At the HSE level, AlSiO3(OH) in P21/c shows a calculated bandgap of 8.0 eV.

According to r2SCAN+rVV10, SrUSn₂S₆ in R3 has a splitting of the top two valence bands of 0.31 eV.

According to r²SCAN, SrPd₄Zn₈ in I4/mmm has a density of states at the Fermi energy of 0.39 per eV per atom.

According to r²SCAN, SrSiO3 in P-1 has a splitting of the top two valence bands of 0.13 eV.

According to r²SCAN, SrAg₂GaF₈ in P2/m has a Nv at room temperature of 3.5e+20 cm^-3, a ΔE to next VB (same spin) of 0.25 eV and an absolute VBM↑–VBM↓ separation of 0.27 eV.

According to r²SCAN, HfMnFeAl in F-43m has a μ0M of 0.79 T and a spin polarization ratio at the Fermi level of 48 %.

According to HSE, K₂CuFeCl₆ in Fm-3m has a magnitude of the largest Fe magnetic moment within atomic spheres of 4.04 Bohr magnetons.

At the r²SCAN level, Al₄Si in I4/m shows an electric field gradient Vzz at Al of 0.43 ×10²¹ V/m², an aluminum electric field gradient (EFG) asymmetry parameter of 0.79, a size of the Al NMR quadrupolar coupling CQ of 1.54 MHz, a highest nuclear quadrupole resonance frequency of aluminum of 0.420 MHz, an electric field gradient Vzz at Si of -0.44 ×10²¹ V/m² and a silicon electric field gradient (EFG) asymmetry parameter of 0.00.

At the r2SCAN+U level, LaPu2O6 in Cm shows an electric field gradient Vzz at La of -3.99 ×10²¹ V/m², a lanthanum electric field gradient (EFG) asymmetry parameter of 0.07, a size of the La NMR quadrupolar coupling CQ of 19.9 MHz and a highest nuclear quadrupole resonance frequency of lanthanum of 4.25 MHz.

According to r2SCAN+rVV10, NaH2SeI in Pmma has an E_f of -0.6 eV per atom.

At the r²SCAN level, TaCr2B4 in Immm shows a N(EF) with SOC of 0.43 per eV per atom and an atomization energy per atom with SOC of 6.15 eV per atom.

At the r2SCAN shifted to the HSE06 gap + SOC level, Li3LaBi2S6 in C2/m shows a principal refractive index at 589 nm (axis nearly normal to the ab plane) of 3.17, a n (λ = 589 nm, E at 3° to a) of 3.37 and a refractive index along the b axis at 589 nm of 3.43.

According to r²SCAN, La₂Pd₄InGa₃ in P-4m2 (remark: metallic, and in good metals electrons carry most of the heat) has a bulk-to-shear modulus ratio of 6.41, a longitudinal sound velocity of 3.85 km/s, a transverse speed of sound of 1.38 km/s, a Debye velocity of 1.57 km/s, a θD of 171 K and a κL,min of 0.49 W/mK.

According to r²SCAN, Hf₃NiPd₂GaAl₂ in Amm2 has an ε′(633 nm) of 4.6 and an imaginary part of the dielectric constant at a wavelength of 633 nm of 25.

According to r²SCAN, YIr₄Ga₆ in P-6m2 has a N(EF) with SOC of 0.42 per eV per atom.

According to r2SCAN+rVV10, Ca3SnBr8 in R-3m has a splitting of the top two valence bands of 1.00 eV.

At the r²SCAN level, Co2Ir in Cm shows a density of states at the Fermi energy of 0.78 per eV per atom.

At the r²SCAN level, ScPd₅ in Cmmm shows a volume per atom of 15 Å^3/atom.

At the r2SCAN+rVV10 level, Sr₂SnS₄ in P2₁/c shows a conduction-band effective mass at 10° from [101] of 0.34 mₑ, an effective mass of electrons along the crystallographic b axis of 0.41 mₑ and a conduction-band effective mass at 9° from [10−1] of 0.64 mₑ.

At the r²SCAN level, Sr₂Pd₄ZnSi₃ in P-4m2 shows an E_f of -0.7 eV per atom.

At the r²SCAN level, Ca₂BiIrO₆ in P2₁/c shows a bulk modulus B0 of 135 GPa.

According to r²SCAN, Ti2IrPtCu2In2 in P-4m2 has a reflectivity at 450 nm of 42 %, a reflectivity at 550 nm of 49 %, a reflectivity at 633 nm of 55 % and a reflectivity at 650 nm of 56 %.

At the r²SCAN level, LaSc₄Zn₅ in P4/mmm shows a plasma frequency of 3.47 eV, an rms electron group velocity at EF of 3.38 ×10⁵ m/s, an interconnect figure of merit ρλ of 15.3 ×10⁻¹⁶ Ω m², a lowest free-carrier plasma energy of 2.03 eV, a highest plasma frequency ωp in any direction of 4.00 eV and a resistivity–mean free path product along the best axis of 11.6 ×10⁻¹⁶ Ω m².

At the r2SCAN+U level, NaAg₂NiF₆ in P2₁/c shows a volume per atom of 13 Å^3/atom.